| Crystal | Space group | Case | Method | Result | lab value |
|---|---|---|---|---|---|
| chalcopyrite BeSnP2 | - | - | derived from AMSET without the carriers' screening of phonons (r2SCAN's bands fitted to HSE06's, with spin-orbit coupling), and from the phonons' Boltzmann equation (r2SCAN) | figure of merit zT at 900 K and optimal hole doping, with κ_l scaled from its 300 K value 0.381 | - |
| Mn2Pd9Sb | P4/mmm | (001) surface | r2SCAN | surface energy 1.3 J/m² | - |
| Mg2CdSe3 | Cmc21 | temperature: 300 | r2SCAN+rVV10 | maximum directional lattice thermal conductivity at 300 K from the Boltzmann transport equation with r2SCAN 6.24 W/(m K); directionally averaged lattice thermal conductivity κ_l at 300 K for a monoisotopic composition (Peierls–Boltzmann equation, r2SCAN) 5.59 W/(m K); Γ_4ph/Γ_total of heat-carrying phonons (r2SCAN+vdW, 300 K) 16.8 %; thermal-conductivity-weighted median phonon mean free path at 300 K from r2SCAN BTE calculations 103.1 nm; lattice thermal conductivity along the a axis at 300 K from the Boltzmann transport equation with r2SCAN 4.89 W/(m K); κ_L along b at 300 K (r2SCAN, phonon BTE) 5.12 W/(m K) | - |
| Sr4IrO6 | R-3c | - | r2SCAN | E_form -2.5 eV atom⁻¹ | - |
| LuTaC2 | R-3m | - | r2SCAN, with independent particles | extinction coefficient κ of the film at a wavelength of 193 nm 1.89; film n at 193 nm 2.29; thickness for OD 3 at 193 nm 55 nm | - |
| Sc3Ru2Au | P-3m1 | - | r2SCAN | B_0 144 GPa | - |
| wurtz-stannite Cu2CdSiSe4 | - | - | HSE06 with spin-orbit coupling, on the junction's k-mesh | calculated band gap of the junction material with spin-orbit coupling 1.57 eV | - |
| HfV2O6 | Pmn21 | - | r2SCAN+U | atomic volume 11 Å³/atom | - |
| orthorhombic indium monosulfide | - | - | r2SCAN+rVV10 | D_calc 5.15 g/cm3; energy relative to competing phases -35 meV atom⁻¹; energy of cohesion 3.57 eV atom⁻¹ | density = 5.18 g/cm³ |
| tilasite (CaMg(AsO4)F) | - | - | HSE06 | calculated bandgap 6.3 eV | - |
| Cr2Si2O7 | C2/m | - | r2SCAN+U+rVV10 | E_form -2.7 eV atom⁻¹ | - |
| gallium(II) sulfide | R3m | (0001) surface | r2SCAN | surface energy 0.0 J/m² | - |
| ilmenite-type lithium niobate | R-3 | - | r2SCANh | E_form -2.8 eV atom⁻¹ | LiNbO3 (R3c): formation enthalpy = -1338 kJ/mol |
| CrMoF6 | R-3 | - | r2SCAN+U | E_form -2.9 eV atom⁻¹ | - |
| marcasite FeS2 | Pnnm | - | r2SCAN+rVV10 | rigidity modulus 139 GPa; modulus of elasticity 324 GPa | FeS2 (pyrite, Pa-3): shear modulus = 125.7 GPa (298 K, isotropic average), Young's modulus = 286.8 GPa (298 K, average value) |
| Cu5Zn2Ge | Pm | - | r2SCAN | E_form 0.0 eV atom⁻¹ | - |